Calculated properties

- Ga2GeS (I-42d): PBEsol VRH shear modulus G 34.63 GPa, isotropic Young's modulus in the Voigt–Reuss–Hill (VRH) scheme 87.58 GPa, C11 91.14 GPa, C12 50.05 GPa, C13 45.02 GPa
- Ir2Si2W (P-3m1): PET-MAD-S 1.6 (machine-learned potential) (remark: doubtful: it relaxed to a cell whose proportions differ from the given one's by over 8%) VRH shear modulus G 32.96 GPa, isotropic Young's modulus in the Voigt–Reuss–Hill (VRH) scheme 93.89 GPa, C11 252.4 GPa, C12 222.6 GPa, C13 186.9 GPa, C33 209.1 GPa
- TiMoSi2 (Pmm2): PET-OMAD-S (machine-learned potential) VRH shear modulus G 80.68 GPa, isotropic Young's modulus in the Voigt–Reuss–Hill (VRH) scheme 209.3 GPa, Hill-averaged Poisson ratio 0.297, longitudinal wave velocity of the polycrystalline aggregate 6.920 km/s, transverse acoustic velocity v_T in polycrystalline form 3.718 km/s, Θ_D (elastic) 510.1 K
- BiLiRb2 (Cmcm): PBEsol VRH shear modulus G 6.61 GPa, isotropic Young's modulus in the Voigt–Reuss–Hill (VRH) scheme 16.91 GPa, Hill-averaged Poisson ratio 0.279, longitudinal wave velocity of the polycrystalline aggregate 2.320 km/s, transverse acoustic velocity v_T in polycrystalline form 1.285 km/s
- ordered BaAl0.5Ga1.5O4 (P1): r2SCAN VRH shear modulus G 36.61 GPa, isotropic Young's modulus in the Voigt–Reuss–Hill (VRH) scheme 95.28 GPa, highest zone-center phonon frequency of the computed cell 850.9 cm-1, Hill-averaged Poisson ratio 0.301, longitudinal wave velocity of the polycrystalline aggregate 5.154 km/s, transverse acoustic velocity v_T in polycrystalline form 2.748 km/s
- Ni2RhTi3 (P4/mmm): SevenNet-l3i5 (machine-learned potential) VRH shear modulus G 26.94 GPa, isotropic Young's modulus in the Voigt–Reuss–Hill (VRH) scheme 76.94 GPa, C11 199.9 GPa, C12 157.3 GPa, C13 170.8 GPa, C33 205.9 GPa
- GaHfIrMg (F-43m): PET-OMAD-S (machine-learned potential) VRH shear modulus G 35.73 GPa, isotropic Young's modulus in the Voigt–Reuss–Hill (VRH) scheme 99.05 GPa, C11 155.6 GPa, C12 139.9 GPa, C44 85.04 GPa, Hill-averaged Poisson ratio 0.386
- AlCo2Ga2 (P-3m1): PET-OMat-S (machine-learned potential) VRH shear modulus G 66.74 GPa, isotropic Young's modulus in the Voigt–Reuss–Hill (VRH) scheme 171.4 GPa, C11 220.9 GPa, C12 91.05 GPa, C13 72.33 GPa, C33 281.4 GPa